When a neutral Ar interstitial in Ba4LaSn3O12 [Im-3m] (40-atom cell) is calculated with DFT-PBEsol, the maximum host-atom displacement Δr_max is 0.546 Å.